First-principles data

r2SCAN+rVV10 predicts that a neutral Te monovacancy (V_Te) in Mg3MnTe4 in I-42m (Te-rich) has a defect formation enthalpy ΔH_f of 3.9 eV.
HSE06 with spin-orbit coupling predicts that Bi10Mo3O24 in C2 has a calculated E_gap of 3.6 eV.